Computed values

formula; symmetry; system; functional; WF [eV]
Sc2PdSi2; P4/mbm; (100) surface, 12.6 Å film; r²SCAN+D3(BJ); 3.63
TiCoNi4Al4 (010) surface; Cm; 8.1 Å slab; vdW-DF2; 4.49
rock salt plutonium monoantimonide (001) surface; -; 12.3 Å slab; r2SCAN meta-GGA; 4.10
HfZr2Ag; P4/mmm; (110) surface, 4.4 Å film; GGA-PBEsol; 3.94